First-principles data

5-layer stack of MoS2 in AbA BcB CaC BcB CaC stacking, site letters run upward through the stack, cations lowercase and anions uppercase | HSE06 on r2SCAN+rVV10 geometries (remark: not checked against measurements) | conduction band edge at K with respect to the vacuum level above the slab: -4.315 eV | fraction of the CBM state localized on layer 1 from the bottom: 100 % | fraction of the CBM state localized on layer 2 from the bottom: 0.00 % | fraction of the CBM state localized on layer 3 from the bottom: 0.00 % | fraction of the CBM state localized on layer 4 from the bottom: 0.00 % | fraction of the CBM state localized on layer 5 from the bottom: 0.00 %
a 5-layer stack of WS2 in AbA CaC AbA CaC AbA stacking, sites lettered from the bottom, anions in capitals | r2SCAN+rVV10 (remark: not checked against measurements) | conduction-band minimum (CBM) located 0.53 of the way from Γ to K, measured from the upper-surface vacuum level: -4.086 eV | fraction of the CBM state localized on layer 1 from the bottom: 8 % | fraction of the CBM state localized on layer 2 from the bottom: 28 % | fraction of the CBM state localized on layer 3 from the bottom: 28 % | fraction of the CBM state localized on layer 4 from the bottom: 28 % | fraction of the CBM state localized on layer 5 from the bottom: 8 %
5-layer stack of WSe2 in AbA BcB CbC BcB CaC stacking, site letters run upward through the stack, cations lowercase and anions uppercase | r2SCAN+rVV10 (remark: not checked against measurements) | conduction-band minimum (CBM) located 0.53 of the way from Γ to K, measured from the upper-surface vacuum level: -3.889 eV | fraction of the CBM state localized on layer 1 from the bottom: 10 % | fraction of the CBM state localized on layer 2 from the bottom: 26 % | fraction of the CBM state localized on layer 3 from the bottom: 36 % | fraction of the CBM state localized on layer 4 from the bottom: 23 % | fraction of the CBM state localized on layer 5 from the bottom: 5 %
5-layer stack of BN in Ab Ca Bc Ab Ba stacking, site letters run upward through the stack, cations lowercase and anions uppercase | r2SCAN+rVV10 (remark: not checked against measurements) | conduction band minimum at M relative to the top vacuum level: -1.429 eV | fraction of the CBM state localized on layer 1 from the bottom: 29 % | fraction of the CBM state localized on layer 2 from the bottom: 40 % | fraction of the CBM state localized on layer 3 from the bottom: 23 % | fraction of the CBM state localized on layer 4 from the bottom: 8 % | fraction of the CBM state localized on layer 5 from the bottom: 1 %
5-layer stack of GaSe in AbbA BccB CaaC AbbA BccB stacking, site letters run upward through the stack, cations lowercase and anions uppercase | r2SCAN+rVV10 (remark: not checked against measurements) | CBM at Γ vs. vacuum (top surface): -3.839 eV | fraction of the CBM state localized on layer 1 from the bottom: 17 % | fraction of the CBM state localized on layer 2 from the bottom: 27 % | fraction of the CBM state localized on layer 3 from the bottom: 27 % | fraction of the CBM state localized on layer 4 from the bottom: 19 % | fraction of the CBM state localized on layer 5 from the bottom: 9 %
5-layer stack of InSe in AbbA BccB AbbA BccB AbbA stacking, site letters run upward through the stack, cations lowercase and anions uppercase | HSE06 on r2SCAN+rVV10 geometries (remark: not checked against measurements) | CBM at Γ vs. vacuum (top surface): -4.453 eV | fraction of the CBM state localized on layer 1 from the bottom: 13 % | fraction of the CBM state localized on layer 2 from the bottom: 24 % | fraction of the CBM state localized on layer 3 from the bottom: 27 % | fraction of the CBM state localized on layer 4 from the bottom: 24 % | fraction of the CBM state localized on layer 5 from the bottom: 13 %